bare Cu(111), Si atom (bonded to 2 H and 2 Cl, and to 2 Cu of the surface) of intact adsorbed SiH2Cl2, coverage 1.14 per nm²; PBEsol ΔSCF on r2SCAN+rVV10 geometries (remark: not checked against measurements); core-level Si 2p3/2 binding-energy shift (relative to Si bonded to 2 H and 2 Cl in gaseous SiH2Cl2, after adding the adsorbate-free surface's work function) -2.47 eV
the gas-phase dissociative electron attachment e⁻ + BMe2F → BMe2⁻ + F; ωB97M-V//ωB97X-D3(BJ) (remark: not checked against measurements); thermochemical threshold energy at 0 K 7.30 eV
silicon dangling bond with back bonds to two oxygen atoms and one silicon atom near the interface of SiO₂ with Si₀.₇₅Ge₀.₂₅(110) strained to match the silicon lattice, 1.4 Å into the amorphous SiO2 from interface 1, total charge 0, reaction: Si• + NH3 → Si-NH2 + H; HISS (remark: one path at one site in one model; the released atom ends up bonded, not free; an end point may not be fully relaxed; more than one step, with one saddle converged; the path dips below its end; not checked against measurements); reverse barrier 0.61 eV
amorphous HfO₂ with 6.7 OH per 100 Å² of surface, reaction HfCl4 → HfCl3* + Cl* at a full inhibitor layer of iodoethane (bound by EtI → C2H5* + I*; 1.7 per nm²), cell footprint 1.19 nm², gas pressure set to 10 Pa; transition-state theory on rev-vdW-DF2//r2SCAN+rVV10 (remark: not checked against measurements; one patch of a glass that a learned potential made; the product can fall back, so it assumes a further step that takes 1 s; with estimated vibrations); log10 of the net rate per site in s⁻¹, ignoring competing reactions (150 °C) -6.0; log10 of the net rate per site in s⁻¹, ignoring competing reactions (250 °C) -5.7; log10 of the net rate per site in s⁻¹, ignoring competing reactions (350 °C) -6.9
F/a-Al₂O₃ at 7.2 F atoms nm⁻², surface Al atom (bonded to F and 3 O; 1.6 Å below the adsorbate-free surface's top heavy atom) beside intact adsorbed AlCl3, adsorbed at a surface density of 0.90 × 10¹⁴ per cm²; r2SCAN+rVV10 (remark: one small patch, and a learned potential made the glass; the surface is metastable, as it has a lower form; a bond of the surface opens); bond length Al-F 1.65 Å; shortest bond length Al-O 1.76 Å; longest bond length Al-O 1.86 Å
HCOO(ads) on Ir(211), surface cell area 1.09 nm²; r2SCAN+rVV10//rev-vdW-DF2 (remark: lies above a mixture of thinner and denser layers in rev-vdW-DF2); mean formation energy per adsorbate (6.4 per nm², against H2O(g), CH4(g) and H2(g)) 1.04 eV
elementary step CH₃CHCH₂* + * → CH₃CHCH* + H* on tetragonal WSi₂(112) with Si termination; rev-vdW-DF2; C-H distance in the transition state (breaking bond) 1.68 Å; magnitude of the transition state's imaginary frequency (rigid slab) 756 cm-1; net Bader charge on the adsorbate in the transition state -1.63 e; zero-point correction to the forward barrier -0.17 eV
Ta(NtBu)(NEt2)3 adsorbed on β-Si3N4(0001) with 6.0 OH and 6.0 NH per nm², coverage 0.67 per nm², reacted: TaC16H40N4 (with H from the surface, unbound); r2SCAN+rVV10 (remark: not checked against measurements; the surface is metastable, as it has a lower form; other products may be lower); reactive adsorption energy from the gas (negative if exothermic) -1.42 eV
Si0.5Ge0.5(100)-(2×1), with one Cl on each dimer atom, etch step (*Si)SiCl3 → *SiCl + SiCl2(g) (SiCl2 leaving; once the site has reacted with 2 Cl2), 1.22 nm² cell; r2SCAN+rVV10 (remark: includes the strain of a crowded layer; one random arrangement of the alloy); zero-point correction to the activation barrier -0.03 eV; zero-point correction to the reaction energy (to the separated products) -0.05 eV
gas-phase reaction Co(acac)3 + H2 → CoH(acac)2 + Hacac, acac: acetylacetonato; ωB97M-V//PBE0-D3(BJ) (remark: not checked against measurements); reaction enthalpy at 298 K 97.2 kJ/mol; Gibbs energy of reaction at 298 K and 1 bar 68 kJ/mol; Gibbs energy of reaction at 500 K and 1 bar 46 kJ/mol; Gibbs energy of reaction at 700 K and 1 bar 25 kJ/mol
perovskite SrTiO3 with 2 Ta for Ti and 1 Sr vacancy in 8 formula units, lowest arrangement found, stress-free, space group P2, pseudocubic axes a ≤ b ≤ c; LDA (remark: not checked against measurements); lattice constant a 3.849 Å; lattice constant b 3.856 Å; lattice constant c 3.912 Å; volume per formula unit 58.05 Å³; mean bond angle at the anions that join octahedra 168.9 degrees; largest deviation of a cell angle from 90° 0.2 degrees
isolated C⁰–Se⁰ atom pair, lowest state found, referenced to the free atoms; scalar-relativistic MP2 (remark: not checked against measurements); interaction energy (0.125 Å apart) 9688.7 eV; interaction energy (0.15 Å apart) 6979.3 eV; interaction energy (0.2 Å apart) 3981.1 eV; interaction energy (0.25 Å apart) 2518.9 eV; interaction energy (0.3 Å apart) 1721.0 eV; interaction energy (0.35 Å apart) 1203.7 eV
gas-phase reaction SiH2I2 → SiI2 + H2; PBE0-D3(BJ) (remark: the same calculation in ωB97M-V missed its lab check); activation enthalpy at 298 K (one step) 250.0 kJ/mol; activation entropy at 298 K and 1 bar (one step) 7 J/(mol K)
3R-molybdenum disulfide (space group R3m), Ni_Mo center; HSE06 (remark: less sure for a partly filled d or f shell; this method missed its lab check); transition level above valence band (0/-1) 0.32 eV; transition level below conduction band (0/-1) 1.01 eV; transition level above valence band (-1/-2) 1.03 eV; transition level below conduction band (-1/-2) 0.31 eV
gaseous AlEt3(NH3); PBE0-D3(BJ); Al-C distance (centre to ligand) 1.989 Å; Al-N distance (centre to ligand) 2.071 Å; intrinsic atomic orbital charge on the central Al 1.04 e; Bader charge on the central Al 2.34 e
[TeO(HO₂)₂(OH)₃]⁻ dissolved in water, octahedral, singlet, ligand bound by 2 O, protonated at O ×2; ligand, in any protonation state: peroxide; ωB97M-V/SMD//B3LYP-D4 with no outer waters; intrinsic atomic orbital charge on Te 2.73 e; mean intrinsic atomic orbital charge per HO2 ligand -0.58 e; intrinsic atomic orbital charge on the oxo ligand -1.09 e; mean intrinsic atomic orbital charge per hydroxide ligand -0.49 e; intrinsic atomic orbital charge on the most positive H 0.425 e
gaseous NI, name: nitrogen monoiodide; B2GP-PLYP-D3(BJ)//ωB97X-D3(BJ) (remark: not checked against measurements); vertical ionization energy 9.99 eV; adiabatic ionization energy 9.98 eV; vertical electron affinity 1.00 eV; adiabatic electron affinity (the anion is in loosely held pieces) 1.48 eV; anion vertical detachment energy (the anion is in loosely held pieces) 2.86 eV
the reaction Ru(cymene)(tmm)* → Ru(cymene)* + tmm* on Ru(0001), cymene: p-cymene, tmm: trimethylenemethane; harmonic transition-state theory on rev-vdW-DF2 (remark: this method missed its lab check on barriers; the path may rise further; only an estimate, as no saddle converged); log10 of the forward rate constant in s⁻¹ (200 °C) 0.4; log10 of the forward rate constant in s⁻¹ (300 °C) 2.6; log10 of the forward rate constant in s⁻¹ (400 °C) 4.2; log10 of the backward rate constant in s⁻¹ (300 °C, per site at unit coverages) -23.2; log10 of the reaction probability per collision from the gas (300 °C) -0.2
titanium carbide (space group Fm3̄m), Au_Ti center; r²SCAN (remark: not checked against measurements); solution energy (against bulk Au and bulk Ti) 7.22 eV
gas-phase ligand-exchange reaction MoO₂F₂ + Zn(C₂H₅)₂ → MoO₂(C₂H₅)F + Zn(C₂H₅)F; transition-state theory with Eckart tunneling on ωB97M-V//ωB97X-D3(BJ) (remark: not checked against measurements; a lower saddle may exist; overstated, as the saddle lies below the reactants); log10 of the reaction probability per collision (100 °C, high-pressure limit) -5.1; log10 of the reaction probability per collision (200 °C, high-pressure limit) -5.3; log10 of the reaction probability per collision (300 °C, high-pressure limit) -5.4; log10 of the reaction probability per collision (400 °C, high-pressure limit) -5.5
amorphous SiO2 with 4.1 OH per nm², tricarbonyl(trimethylenemethane)ruthenium adsorbed on a full inhibitor layer of (dimethylamino)trimethylsilane (bound by SiMe3(NMe2) + H* → SiC3H9* + C2H7N; 2.8 per nm²), less one molecule per cell,, 1.45 nm² cell; rev-vdW-DF2//r2SCAN+rVV10 (remark: not checked against measurements; one patch of a glass that a learned potential made; the slab has a lower form); molecular adsorption energy (negative if bound) -0.52 eV
the gas-phase reaction TiCl3(NHtBu) → TiCl3 + NHtBu; a collision-limit estimate on ωB97M(2)//PBE0-D3(BJ) (remark: not checked against measurements); log10 of an upper bound on the high-pressure rate constant in s⁻¹ (200 °C) -17.6; log10 of an upper bound on the high-pressure rate constant in s⁻¹ (300 °C) -11.1; log10 of an upper bound on the high-pressure rate constant in s⁻¹ (400 °C) -6.6
gaseous AlClBr2, name: dibromochloroaluminium; ωB97M-V//ωB97X-D3(BJ) (remark: not checked against measurements); vertical electron affinity 0.18 eV; adiabatic electron affinity 1.38 eV; anion vertical detachment energy 2.56 eV
Lu-doped tetragonal (P42/nmc) ZrO₂ with Lu on 6.25% of cation sites and compensating vacancies on 1.56% of O sites, zero external stress, random alloy modelled by one Zr₃₀Lu₂O₆₃ SQS; LDA (remark: not checked against measurements); mean optical permittivity 5.52
lanthanum-doped ZrO₂ in the polar Pca2_1 phase, La on 12.5% of cation sites with compensating V_O on 3.12% of O sites, zero external stress, random alloy modelled by one Zr₂₈La₄O₆₂ SQS; PBEsol (remark: not checked against measurements; the polar phase is strongly distorted); lattice constant a 5.257 Å; lattice constant b 5.127 Å; lattice constant c 5.180 Å
gaseous WCp2, name: bis(cyclopentadienyl)tungsten; binary-encounter-Bethe (BEB) theory on Hartree-Fock orbitals with an ωB97M-V threshold (remark: not checked against measurements; Hartree-Fock's electronic state may differ from DFT's); total electron-impact ionization cross section at 8 eV 0.561 Å²; total electron-impact ionization cross section at 10 eV 1.94 Å²; total electron-impact ionization cross section at 12 eV 4.03 Å²; total electron-impact ionization cross section at 15 eV 6.97 Å²; total electron-impact ionization cross section at 20 eV 12.6 Å²; total electron-impact ionization cross section at 30 eV 20.7 Å²
a single Mo adatom on fcc Co(100); RPBE (remark: the same calculation in r2SCAN+rVV10 missed its lab check on barriers); hopping diffusion barrier in the easiest direction 0.679 eV; barrier for exchange with a surface atom 0.613 eV
TiF₂ adsorbed on the Si-terminated C54-TiSi₂(111) surface precovered with 8.8 Si atoms/nm², surface cell area 1.36 nm²; rev-vdW-DF2; net Bader charge on the adsorbate 0.51 e; work function change on adsorption 0.23 eV; highest harmonic wavenumber of the adsorbate 698 cm-1
h-BN (space group P63/mmc), In on B's site; r2SCAN+rVV10; distance from the In atom to its nearest neighbour, N (charge +1) 1.98 Å; displacement of the In atom from the lattice site (charge +1) 1.27 Å; distance from the In atom to its nearest neighbour, N (charge 0) 1.99 Å; displacement of the In atom from the lattice site (charge 0) 1.27 Å; distance from the In atom to its nearest neighbour, N (charge -1) 2.04 Å; displacement of the In atom from the lattice site (charge -1) 1.03 Å
PuNi3-type YIr₃, r2SCAN lattice parameters and atomic positions; r2SCAN + Boltzmann transport with a constant mean free path (remark: this method missed its lab check; the bands' parts of the mean Hall coefficient nearly cancel, so unequal scattering could change even its sign); apparent carrier density from the size of the mean Hall coefficient at 295 K 7.68 ×10²² cm⁻³; Hall mobility at 295 K per nm of mean free path 0.563 cm²/(V s)
surface decomposition of SiHBr₂* to SiHBr* + Br* on the Si termination of NbSi₂(101̄2); harmonic transition-state theory on r2SCAN+rVV10//rev-vdW-DF2 (remark: the same calculation in rev-vdW-DF2 missed its lab check on barriers; no saddle, as the path falls straight to the products); log10 of the forward rate constant in s⁻¹ (200 °C) 13.0; log10 of the forward rate constant in s⁻¹ (300 °C) 13.1; log10 of the forward rate constant in s⁻¹ (400 °C) 13.0; log10 of the backward rate constant in s⁻¹ (300 °C, per site at unit coverages) 5.0
bcc Mo bicrystal with interstitial H at its Σ3 (111)[11̄0] symmetric tilt boundary, 0 K tensile test normal to the GB at fixed cross section, one H solute per 0.17 nm² of GB, bicrystal model with 30 sites, 4.5 Å smallest width and 14 Å GB spacing, elongation relative to the clean bicrystal, tension positive; RPBE (remark: not fully relaxed); normal stress (at 17.25% strain) 20.8 GPa; normal stress (at 18% strain) 18.4 GPa